Relaxed structures from a DFT study of SiH2Cl adsorbed on Ni/Si-terminated NiSi(111) precovered with 2.6 PF3 per nm²

They can include metastable forms and reference structures, such as a clean host or a free molecule. Learned potentials proposed many of the starting structures, and made any amorphous part.

A slab (ClF9H2Ni42P3Si49), relaxed in rev-vdW-DF2 with the first 51 atoms held:
106
Lattice="12.2077 0 0 -3.6401 9.4845 0 0 0 25" pbc="T T F"
Si 10.925 0.632 6
Si 5.643 3.794 6
Si 0.36 6.955 6
Ni 10.224 2.833 6.214
Ni 4.942 5.995 6.214
Ni -0.341 9.156 6.214
Si 5.426 0.475 6.349
Si 0.144 3.637 6.349
Si 7.069 6.798 6.349
Si 1.746 1.488 6.425
Si 8.671 4.65 6.425
Si 3.389 7.811 6.425
Ni 3.874 2.291 6.56
Ni -1.409 5.453 6.56
Ni 5.516 8.614 6.56
Si 8.455 1.331 6.774
Si 3.172 4.492 6.774
Si -2.11 7.654 6.774
Ni 6.365 2.25 7.511
Ni 1.083 5.412 7.511
Ni 8.008 8.573 7.511
Ni -0.119 1.743 7.78
Ni 6.806 4.905 7.78
Ni 1.523 8.066 7.78
Si 9.998 2.662 8.517
Si 4.716 5.824 8.517
Si -0.567 8.985 8.517
Ni 2.372 1.702 8.731
Ni 9.297 4.863 8.731
Ni 4.015 8.025 8.731
Si 6.102 0.357 8.942
Si 4.499 2.505 8.866
Si 0.82 3.518 8.942
Si -0.783 5.667 8.866
Si 7.745 6.68 8.942
Si 6.142 8.828 8.866
Ni 8.229 1.16 9.077
Ni 2.947 4.321 9.077
Ni -2.336 7.483 9.077
Si 0.603 0.2 9.291
Si 7.528 3.361 9.291
Si 2.246 6.522 9.291
Ni 10.721 1.119 10.028
Ni 5.438 4.28 10.028
Ni 0.156 7.441 10.028
Ni 4.236 0.612 10.296
Ni -1.046 3.773 10.296
Ni 5.879 6.934 10.296
Si 2.147 1.531 11.033
Si 9.072 4.692 11.033
Si 3.789 7.854 11.033
Ni 6.699 0.566 11.249
Ni 1.429 3.716 11.23
Ni 8.372 6.891 11.22
Si 8.851 1.366 11.382
Si 5.153 2.387 11.425
Si 3.582 4.532 11.396
Si -0.126 5.547 11.438
Si -1.689 7.723 11.409
Si 6.807 8.702 11.446
Ni 2.018 6.305 11.533
Ni 0.384 0.01 11.572
Ni 7.299 3.163 11.559
Si -0.329 2.219 11.87
Si 6.612 5.39 11.856
Si 1.318 8.527 11.866
Ni 2.864 0.019 12.629
Ni 9.781 3.154 12.575
Ni 4.515 6.325 12.576
Ni 3.265 2.648 12.775
Ni -2.01 5.826 12.802
Ni 4.893 8.966 12.811
Si 6.505 0.359 13.617
Ni 5.7 2.548 13.636
Si 1.271 3.489 13.616
Si 8.213 6.694 13.595
Ni 0.438 5.725 13.657
Ni 7.37 8.891 13.654
Si 2.562 6.363 13.819
Si 0.924 0.135 13.932
Si 9.425 1.241 13.941
Si 7.825 3.226 13.873
Si 4.184 4.397 13.968
Si -1.099 7.599 14.002
Ni -0.584 1.963 14.231
Si -1.133 4.242 14.199
Ni 6.41 5.113 14.201
Si 5.807 7.388 14.211
Ni 1.148 8.279 14.222
Si 4.057 1.1 14.336
P 11.289 2.052 16.323
H 2.525 3.05 16.297
P 6.56 5.148 16.307
P 1.59 8.03 16.278
Si 3.407 1.855 16.475
F 2.958 7.298 16.622
F 9.926 2.646 16.875
F 7.648 6.078 16.973
F 11.256 0.699 17.128
F 6.931 3.807 17.054
F 5.331 5.555 17.212
F 0.662 7.148 17.195
H 4.555 2.232 17.347
F 0.046 2.871 17.264
F 1.824 9.252 17.255
Cl 2.293 0.406 17.488

A slab (ClF9H2Ni42P3Si49), relaxed in rev-vdW-DF2 with the first 51 atoms held:
106
Lattice="12.2077 0 0 -3.6401 9.4845 0 0 0 25" pbc="T T F"
Si 10.925 0.632 6
Si 5.643 3.794 6
Si 0.36 6.955 6
Ni 10.224 2.833 6.214
Ni 4.942 5.995 6.214
Ni -0.341 9.156 6.214
Si 5.426 0.475 6.349
Si 0.144 3.637 6.349
Si 7.069 6.798 6.349
Si 1.746 1.488 6.425
Si 8.671 4.65 6.425
Si 3.389 7.811 6.425
Ni 3.874 2.291 6.56
Ni -1.409 5.453 6.56
Ni 5.516 8.614 6.56
Si 8.455 1.331 6.774
Si 3.172 4.492 6.774
Si -2.11 7.654 6.774
Ni 6.365 2.25 7.511
Ni 1.083 5.412 7.511
Ni 8.008 8.573 7.511
Ni -0.119 1.743 7.78
Ni 6.806 4.905 7.78
Ni 1.523 8.066 7.78
Si 9.998 2.662 8.517
Si 4.716 5.824 8.517
Si -0.567 8.985 8.517
Ni 2.372 1.702 8.731
Ni 9.297 4.863 8.731
Ni 4.015 8.025 8.731
Si 6.102 0.357 8.942
Si 4.499 2.505 8.866
Si 0.82 3.518 8.942
Si -0.783 5.667 8.866
Si 7.745 6.68 8.942
Si 6.142 8.828 8.866
Ni 8.229 1.16 9.077
Ni 2.947 4.321 9.077
Ni -2.336 7.483 9.077
Si 0.603 0.2 9.291
Si 7.528 3.361 9.291
Si 2.246 6.522 9.291
Ni 10.721 1.119 10.028
Ni 5.438 4.28 10.028
Ni 0.156 7.441 10.028
Ni 4.236 0.612 10.296
Ni -1.046 3.773 10.296
Ni 5.879 6.934 10.296
Si 2.147 1.531 11.033
Si 9.072 4.692 11.033
Si 3.789 7.854 11.033
Ni 1.432 3.716 11.234
Ni 8.371 6.89 11.216
Ni 6.694 0.567 11.258
Si 8.85 1.367 11.385
Si 5.147 2.39 11.422
Si 3.577 4.534 11.387
Si -0.123 5.546 11.427
Si -1.691 7.723 11.404
Si 6.805 8.703 11.446
Ni 2.023 6.311 11.541
Ni 0.383 0.01 11.571
Ni 7.298 3.164 11.562
Si -0.326 2.22 11.869
Si 6.614 5.391 11.858
Si 1.313 8.527 11.86
Ni 2.865 0.017 12.631
Ni 9.785 3.155 12.575
Ni 4.519 6.326 12.565
Ni 3.268 2.654 12.802
Ni -2.013 5.815 12.791
Ni 4.891 8.966 12.812
Si 6.498 0.34 13.63
Ni 5.711 2.535 13.622
Si 1.274 3.5 13.621
Ni 0.443 5.716 13.63
Si 8.21 6.689 13.586
Ni 7.371 8.89 13.654
Si 2.575 6.392 13.839
Si 0.926 0.131 13.922
Si 9.437 1.24 13.944
Si 7.83 3.214 13.881
Si 4.195 4.398 13.959
Si -1.122 7.582 13.983
Ni -0.57 1.962 14.225
Si -1.136 4.245 14.211
Ni 6.405 5.107 14.204
Si 5.808 7.388 14.21
Ni 1.111 8.262 14.208
Si 4.07 1.103 14.347
P 11.412 2.022 16.325
P 6.652 5.126 16.299
P 1.282 7.921 16.278
Si 3.536 1.678 16.586
Cl 3.22 3.749 16.751
F 1.437 6.436 16.793
F 8.006 5.72 16.859
F 10.029 2.446 16.97
F 11.607 0.674 17.125
H 2.282 1.07 17.111
F 6.676 3.752 17.075
F 2.512 8.542 17.055
F 0.131 2.941 17.211
F 5.671 5.903 17.263
F 0.139 8.332 17.304
H 4.677 1.404 17.502

A slab (ClF9H2Ni42P3Si49), relaxed in rev-vdW-DF2 with the first 51 atoms held:
106
Lattice="12.2077 0 0 -3.6401 9.4845 0 0 0 25" pbc="T T F"
Si 10.925 0.632 6
Si 5.643 3.794 6
Si 0.36 6.955 6
Ni 10.224 2.833 6.214
Ni 4.942 5.995 6.214
Ni -0.341 9.156 6.214
Si 5.426 0.475 6.349
Si 0.144 3.637 6.349
Si 7.069 6.798 6.349
Si 1.746 1.488 6.425
Si 8.671 4.65 6.425
Si 3.389 7.811 6.425
Ni 3.874 2.291 6.56
Ni -1.409 5.453 6.56
Ni 5.516 8.614 6.56
Si 8.455 1.331 6.774
Si 3.172 4.492 6.774
Si -2.11 7.654 6.774
Ni 6.365 2.25 7.511
Ni 1.083 5.412 7.511
Ni 8.008 8.573 7.511
Ni -0.119 1.743 7.78
Ni 6.806 4.905 7.78
Ni 1.523 8.066 7.78
Si 9.998 2.662 8.517
Si 4.716 5.824 8.517
Si -0.567 8.985 8.517
Ni 2.372 1.702 8.731
Ni 9.297 4.863 8.731
Ni 4.015 8.025 8.731
Si 6.102 0.357 8.942
Si 4.499 2.505 8.866
Si 0.82 3.518 8.942
Si -0.783 5.667 8.866
Si 7.745 6.68 8.942
Si 6.142 8.828 8.866
Ni 8.229 1.16 9.077
Ni 2.947 4.321 9.077
Ni -2.336 7.483 9.077
Si 0.603 0.2 9.291
Si 7.528 3.361 9.291
Si 2.246 6.522 9.291
Ni 10.721 1.119 10.028
Ni 5.438 4.28 10.028
Ni 0.156 7.441 10.028
Ni 4.236 0.612 10.296
Ni -1.046 3.773 10.296
Ni 5.879 6.934 10.296
Si 2.147 1.531 11.033
Si 9.072 4.692 11.033
Si 3.789 7.854 11.033
Ni 1.432 3.718 11.232
Ni 8.371 6.889 11.212
Ni 6.694 0.566 11.257
Si 8.85 1.367 11.386
Si 5.153 2.388 11.425
Si 3.582 4.532 11.394
Si -0.123 5.547 11.426
Si -1.693 7.72 11.402
Ni 2.026 6.311 11.544
Si 6.804 8.701 11.45
Ni 0.381 0.01 11.573
Ni 7.299 3.163 11.56
Si -0.326 2.221 11.87
Si 6.612 5.391 11.857
Si 1.314 8.526 11.863
Ni 2.862 0.01 12.622
Ni 9.782 3.154 12.575
Ni 4.52 6.326 12.563
Ni 3.272 2.647 12.782
Ni -2.013 5.818 12.793
Ni 4.886 8.973 12.809
Si 6.494 0.345 13.635
Ni 5.703 2.543 13.635
Si 1.284 3.496 13.615
Ni 0.451 5.713 13.623
Si 8.204 6.7 13.58
Ni 7.359 8.89 13.661
Si 0.921 0.121 13.925
Si 7.824 3.21 13.876
Si 2.586 6.386 13.856
Si 9.435 1.242 13.956
Si 4.199 4.405 13.964
Si -1.12 7.583 13.986
Ni -0.568 1.961 14.224
Si -1.127 4.241 14.193
Ni 6.425 5.12 14.204
Si 5.774 7.398 14.226
Ni 1.111 8.26 14.212
Si 4.058 1.09 14.342
P -0.734 2.052 16.328
H 3.025 3.312 16.319
P 6.672 5.265 16.302
P 1.285 7.888 16.286
Si 3.436 1.881 16.484
F 1.276 6.379 16.757
F 7.548 6.444 16.885
F 10.111 2.482 17.006
F 2.605 8.331 17.027
F 11.705 0.724 17.148
F 7.403 4.088 17.054
H 2.359 1.122 17.182
F 0.219 3 17.158
F 5.428 5.413 17.259
F 0.228 8.403 17.344
Cl 5.101 1.897 17.73

A slab (ClF9H2Ni42P3Si49), relaxed in rev-vdW-DF2 with the first 51 atoms held:
106
Lattice="12.2077 0 0 -3.6401 9.4845 0 0 0 25" pbc="T T F"
Si 10.925 0.632 6
Si 5.643 3.794 6
Si 0.36 6.955 6
Ni 10.224 2.833 6.214
Ni 4.942 5.995 6.214
Ni -0.341 9.156 6.214
Si 5.426 0.475 6.349
Si 0.144 3.637 6.349
Si 7.069 6.798 6.349
Si 1.746 1.488 6.425
Si 8.671 4.65 6.425
Si 3.389 7.811 6.425
Ni 3.874 2.291 6.56
Ni -1.409 5.453 6.56
Ni 5.516 8.614 6.56
Si 8.455 1.331 6.774
Si 3.172 4.492 6.774
Si -2.11 7.654 6.774
Ni 6.365 2.25 7.511
Ni 1.083 5.412 7.511
Ni 8.008 8.573 7.511
Ni -0.119 1.743 7.78
Ni 6.806 4.905 7.78
Ni 1.523 8.066 7.78
Si 9.998 2.662 8.517
Si 4.716 5.824 8.517
Si -0.567 8.985 8.517
Ni 2.372 1.702 8.731
Ni 9.297 4.863 8.731
Ni 4.015 8.025 8.731
Si 6.102 0.357 8.942
Si 4.499 2.505 8.866
Si 0.82 3.518 8.942
Si -0.783 5.667 8.866
Si 7.745 6.68 8.942
Si 6.142 8.828 8.866
Ni 8.229 1.16 9.077
Ni 2.947 4.321 9.077
Ni -2.336 7.483 9.077
Si 0.603 0.2 9.291
Si 7.528 3.361 9.291
Si 2.246 6.522 9.291
Ni 10.721 1.119 10.028
Ni 5.438 4.28 10.028
Ni 0.156 7.441 10.028
Ni 4.236 0.612 10.296
Ni -1.046 3.773 10.296
Ni 5.879 6.934 10.296
Si 2.147 1.531 11.033
Si 9.072 4.692 11.033
Si 3.789 7.854 11.033
Ni 6.73 0.57 11.196
Ni 8.37 6.885 11.22
Ni 1.415 3.726 11.263
Si 8.871 1.382 11.39
Si 5.171 2.379 11.447
Si 3.574 4.515 11.393
Si -0.126 5.558 11.392
Si -1.706 7.709 11.406
Si 6.831 8.699 11.447
Ni 0.39 0.012 11.573
Ni 7.316 3.173 11.572
Ni 2.028 6.327 11.554
Si -0.353 2.22 11.846
Si 6.621 5.391 11.867
Si 1.349 8.562 11.865
Ni 9.763 3.168 12.602
Ni 4.526 6.308 12.558
Ni -0.804 9.455 12.632
Ni 3.261 2.618 12.812
Ni -1.993 5.826 12.79
Ni 4.928 8.951 12.777
Si 6.6 0.387 13.562
Si 1.225 3.44 13.629
Ni 0.491 5.659 13.581
Si 8.224 6.67 13.599
Ni 5.725 2.555 13.664
Ni 7.415 8.906 13.661
Si 0.951 0.401 13.919
Si 7.85 3.265 13.922
Si 2.597 6.29 13.863
Si 9.419 1.229 13.965
Si 4.191 4.383 13.959
Si -0.917 7.475 13.966
Ni -0.629 2.004 14.139
Si 4.172 1.032 14.223
Ni 6.388 5.112 14.217
Si 5.84 7.387 14.172
Ni 1.269 8.248 14.212
Si -1.203 4.314 14.259
H -0.674 1.784 15.8
P -2.199 8.36 15.791
Si -1.131 3.24 16.285
P 6.364 5.099 16.325
P 1.765 8.22 16.275
F -2.118 6.971 16.629
F 3.268 7.871 16.633
F 8.658 8.758 16.578
F -1.18 9.183 16.704
H 9.862 2.952 17.097
F 6.572 3.713 17.051
F 5.079 5.561 17.119
F 7.432 5.934 17.125
F 5.302 0.034 17.166
F 1.065 7.2 17.245
Cl 0.435 3.804 17.507
